- Fe2Ti3Si3(10-10) slab (space group P6_3/mcm): r²SCAN specific surface energy 1.94 J/m²
- vysotskite (PdS) (space group P42/m), neutral S vacancy, S-rich: r²SCAN ΔE_f 2.76 eV